Calculated properties

| formula | functional | remark | electron barrier [eV] | hole barrier [eV] |
|---|---|---|---|---|
| fluorite-type PtIn2(111)/cubic ScN(100) | r2SCAN+rVV10 with HSE06 band edges | this method failed a lab check: a barrier's change between two metals on one substrate | 0.03 | 0.89 |
| LaPd5/c-BN(001) contact | r2SCAN with HSE06 band edges | this method failed its lab check | 4.14 | 1.64 |
| P-3m1 Ti2O(01-11) on Pnnm RuAs2(010) | r2SCAN+rVV10 with HSE06 band edges | this method failed a lab check: a barrier's change between two metals on one substrate | 0.02 | 0.98 |
| tetragonal Sn(110)/zircon-type GdVO4(110) | r2SCAN+rVV10 with HSE06 band edges | this method failed a lab check: a barrier's change between two metals on one substrate; 4f levels left out | 0.45 | 4.01 |